Simulation summary

compound; symmetry; system; method; remark; result
GaSn2Bi; I-42d; -; DFT (PBEsol); -; compression modulus 41 GPa
BiTeSe4; P2/m, No. 10; (11-1) face; r²SCAN+D3; -; surface energy per unit area 0.3 J m⁻²
TiGeTe4; Cmc21; -; rev-vdW-DF2; -; magnetization M 0.0 μB/atom
orthorhombic perovskite yttrium indate; -; -; r²SCAN+rVV10; -; "rigidity modulus 65 GPa; E 173 GPa"
CdAlAsSe; Pmn21, No. 31; -; hybrid DFT (HSE06); -; theoretical Eg 2.0 eV
CrAsO4; I41md; neutral Cr vacancy; r²SCAN+U; -; ΔM_tot per vacancy 2.06 Bohr magnetons
GeSb4Se8; F-43m, No. 216; -; r²SCAN+rVV10; -; magnetization M 0.0 μB/atom
RhTa11N12; C2, No. 5; -; DFT (r2SCAN); -; theoretical Eg 0.0 eV
Mg4Te3Se; P-43m; -; hybrid DFT (HSE06); -; theoretical Eg 3.0 eV
TlScO2; Pmmn, No. 59; -; G0W0 from r²SCAN; -; theoretical G₀W₀ gap 1.43 eV
Ta6OsPt; Pm-3, No. 200; -; DFT (r2SCAN); -; formation energy from the elements -0.4 eV per atom
La3AlSe6; Cmc21; -; hybrid DFT (HSE06); -; magnetization M 0.0 μB/atom
ZnGaAlS4; I-4, No. 82; (102) face; r²SCAN+rVV10; -; surface energy per unit area 0.8 J m⁻²
GeSb2Se4; R3m, No. 160; (0001) face; r²SCAN+rVV10; "from the mean of two unlike faces; a learned potential puts a cut that couldn't be used 0.08 J/m² lower"; "E_vac − E_CBM (semilocal DFT) 4.26 eV; depth of the valence band maximum below the vacuum level in semilocal DFT 4.50 eV"
Gd3InN; Pm-3m, No. 221; (100) face; RPBE; on the Gd2N side of (100), next to Gd and In; "RPBE activation energy for N2* dissociation 1.11 eV; ETS for N2 dissociation in RPBE -0.595 eV"
HoFe3(BO3)4; R32; -; r²SCAN+U; -; compression modulus 184 GPa